Formula; Symmetry; Case; Functional; Remark; A_iso(¹³⁹La) [MHz]; Anisotropic ¹³⁹La hyperfine coupling constant b (A∥ = a + 2b) [MHz]
hexagonal La2O3; P-3m1; Ge on La's site next to N on O's site, charge +1, spin 1/2, on the O site with 4 La at a mean 2.39 Å, about C1 symmetry, nucleus: La with 6 O at 2.33 to 2.64 Å and 1 N at 3.26 Å, 3.26 Å from the atom with the most spin; PBEsol on HSE06 geometries; "this charge is never the stable one; the isotropic part lacks core polarization"; -6.85; 0.69